DFT results

rev-vdW-DF2 gives the reaction Ru(EtCp)(dmpd)* → Ru(dmpd)* + (EtCp)* on Ru(10-15) precovered with 1.2 (EtCp) per nm² (1.69 nm² cell, dmpd: 2,4-dimethylpentadienyl) (remark: the barrier may be far too high, as the path may not begin at the reactant's lowest pose; the saddle is mainly another motion than the bond's breaking) a dTS(Ru-C), breaking bond of 2.23 Å, a magnitude of the imaginary vibrational wavenumber at the saddle point, slab kept rigid of 45 cm^-1, a net Bader charge on the adsorbate in the activated complex of -0.92 e and a zero-point energy correction to the forward activation energy of -0.23 eV.